trigonal WVSiC3 [P3m1] / PET-MAD-S 1.6 (machine-learned potential) / average volume per atom: 11 Å³ per atom
chalcopyrite CdSnP2 [I-42d], +2% biaxial strain in the (100) plane / PBEsol / average volume per atom: 25 Å³ per atom
trigonal Cu5NiRh4 [P3m1], +0.5% equibiaxial strain in (0001) / PBEsol / average volume per atom: 12 Å³ per atom
Pd6PbSb [P4/mmm] / PET-OMAD-S (machine-learned potential) / average volume per atom: 16 Å³ per atom
orthorhombic Mo3NP [Cmcm] / HSE06 / average volume per atom: 12 Å³ per atom
cubic PbMg6O8 [Fm-3m] / HSE06 / average volume per atom: 11 Å³ per atom
trigonal W3S2Se4 [P3m1], [11-20] axis strained uniaxially by +1% / r2SCAN+rVV10 / average volume per atom: 20 Å³ per atom
MgIn2SnO6 [P-6m2] / r2SCAN / average volume per atom: 13 Å³ per atom